Calculated properties

* iridium monosilicide (IrSi) (Pnma), substitutional Be on the Ir site (Be_Ir): r²SCAN Bader charge of Be 1.57 e, magnetic moment of Be 0 μB, relaxation volume -0.9 Å³, shortest Be-Si distance 2.34 Å, shortest Be-Ir distance 2.58 Å
* gold (Au) (Fm-3m), vacancy-mediated migration of Be, on the Au sublattice, in a pair with one Au vacancy: r²SCAN Bader charge of Be (in the lowest state) 1.63 e, magnetic moment of Be (in the lowest state) 0 μB, relaxation volume (in the lowest state) -9.9 Å³, shortest Be-Au distance (in the lowest state) 2.32 Å